Simulation summary

r²SCAN gives model 4 of a normal C-C bond with 2 extra H atoms near the SiO2/polar 4H-SiC interface (d = 1.1 Å into 4H-SiC, interface 1: SiO2/Si-face 4H-SiC(0001)) (remark: one site in one model; not checked against measurements) a binding energy (positive if bound) relative to 2 free H atoms (charge -1 before and after) of 4.56 eV.